chromium antimonate (CrSbO4) (space group Pna2_1, No. 33)
functional: r2SCAN+U
density: 6.18 g/cm³
energy above competing phases: 32 meV/atom

Pd5CuTe (space group P4/mmm, No. 123)
functional: r²SCAN
density: 10.45 g/cm³
cohesive energy: 4.00 eV/atom
states at Fermi level: 0.424 per eV per atom

TiW8Mn (space group R-3m)
functional: r²SCAN
density: 16.74 g/cm³
energy above competing phases: 73 meV/atom
cohesive energy: 7.15 eV/atom
states at Fermi level: 0.52 per eV per atom

VPd5 (space group Cmmm, No. 65)
functional: r²SCAN
density: 11.00 g/cm³
energy above competing phases: -9 meV/atom
cohesive energy: 4.42 eV/atom
states at Fermi level: 1.03 per eV per atom

SrMgH4 (space group Cmc2_1, No. 36)
functional: r²SCAN
density: 2.59 g/cm³
energy above competing phases: -6 meV/atom
cohesive energy: 2.63 eV/atom

NiTi2V2N3 (space group P6_3/mmc, No. 194)
functional: r²SCAN
density: 6.09 g/cm³
energy above competing phases: 120 meV/atom
cohesive energy: 5.99 eV/atom
states at Fermi level: 0.57 per eV per atom

Tl3FeI5 (space group Pmma)
functional: r2SCAN+U+rVV10
density: 6.51 g/cm³
energy above competing phases: 33 meV/atom

CoMoF7 (space group P1, No. 1)
functional: r2SCAN+U+rVV10
density: 4.15 g/cm³
energy above competing phases: 14 meV/atom

Ca3La2N4 (space group P-1, No. 2)
functional: r²SCAN
density: 4.32 g/cm³
energy above competing phases: 39 meV/atom
cohesive energy: 4.87 eV/atom

Rb2GeIr3O12 (space group R-3m, No. 166)
functional: r²SCAN
density: 6.71 g/cm³
energy above competing phases: 51 meV/atom
cohesive energy: 4.49 eV/atom
states at Fermi level: 0.28 per eV per atom

ScRu3Ge (space group P2_1/m, No. 11)
functional: r²SCAN
density: 9.26 g/cm³
energy above competing phases: 254 meV/atom
cohesive energy: 5.62 eV/atom
states at Fermi level: 0.84 per eV per atom

Sr2NiSi (space group R3m, No. 160)
functional: r2SCAN+rVV10
density: 3.62 g/cm³
energy above competing phases: 61 meV/atom
cohesive energy: 3.76 eV/atom
states at Fermi level: 0.93 per eV per atom

Nb3Mo9Mn8C4 (space group R32)
functional: r²SCAN
density: 8.22 g/cm³
energy above competing phases: 112 meV/atom
cohesive energy: 5.33 eV/atom
states at Fermi level: 0.68 per eV per atom

W3MnCo4B4 (space group Pm, No. 6)
functional: r²SCAN
density: 12.40 g/cm³
energy above competing phases: 52 meV/atom
cohesive energy: 6.22 eV/atom
states at Fermi level: 0.45 per eV per atom

SrCaFe2As3P (space group Pm, No. 6)
functional: r²SCAN
density: 4.94 g/cm³
energy above competing phases: 33 meV/atom
cohesive energy: 3.93 eV/atom
states at Fermi level: 0.05 per eV per atom

CaCoCrWSe6 (space group P-1, No. 2)
functional: r²SCAN
density: 5.91 g/cm³
energy above competing phases: 120 meV/atom
cohesive energy: 4.17 eV/atom